Simulation summary

compound; symmetry; case; theory; average volume per atom [A^3/atom]
monoclinic Cs₂Al₂P₂S; C2/m, No. 12; +1% (001) biaxial strain; DFT-PBEsol; 27.5